Simulation summary

Calculations on ruthenium impurity at the Σ5 (210)[001] symmetric tilt boundary in fcc copper (substitutional (Cu replaced), solute loading 3.5 atoms per nm²) with LDA (remark: the functionals differ on the solute's moment) yield a Ru impurity moment of 0.00 Bohr magnetons.